Computed values

At the r²SCAN+rVV10 level, Lu(HSeO3)(SeO3)·2H2O (space group P212121) shows a Lu 5d electron count per atom (filled states) of 1.2, a barycentre of the filled part of the Lu 5d band referenced to the valence band edge E<sub>v</sub> of -3.26 eV, a Lu 4f electron count per atom (filled states) of 14, a barycentre of the filled part of the Lu 4f band referenced to the valence band edge E<sub>v</sub> of -1.63 eV, a H 1s electron count per atom (filled states) of 0.4 and a barycentre of the filled part of the H 1s band referenced to the valence band edge E<sub>v</sub> of -6.38 eV. At the r²SCAN+U+rVV10 level, C<sub>4</sub>H<sub>4</sub>Mn<sub>3</sub>O<sub>10</sub>P<sub>2</sub> (space group P-1) shows a Mn 3d electron count per atom (filled states) of 5.2, a barycentre of the filled part of the Mn 3d band referenced to the valence band edge E<sub>v</sub> of -2.28 eV, a H 1s electron count per atom (filled states) of 0.6, a barycentre of the filled part of the H 1s band referenced to the valence band edge E<sub>v</sub> of -5.84 eV, a C 2p electron count per atom (filled states) of 2.5 and a barycentre of the filled part of the C 2p band referenced to the valence band edge E<sub>v</sub> of -5.91 eV. At the r²SCAN level, intermetallic Sc<sub>6</sub>RuBi<sub>2</sub> (space group P-62m) shows a Sc 3d electron count per atom (filled states) of 1.8, an occupied Sc 3d band center relative to the Fermi level of -1.65 eV, a Ru 4d electron count per atom (filled states) of 7.5, an occupied Ru 4d band center relative to the Fermi level of -2.43 eV, a Bi 6s electron count per atom (filled states) of 1.7 and an occupied Bi 6s band center relative to the Fermi level of -11.58 eV. At the r²SCAN level, intermetallic YZr<sub>3</sub>Zn<sub>4</sub> (space group R-3m) shows an Y 4d electron count per atom (filled states) of 2.7, an occupied Y 4d band center relative to the Fermi level of -1.79 eV, a Zr 4d electron count per atom (filled states) of 3.5, an occupied Zr 4d band center relative to the Fermi level of -1.51 eV, a Zn 3d electron count per atom (filled states) of 9.9 and an occupied Zn 3d band center relative to the Fermi level of -7.16 eV.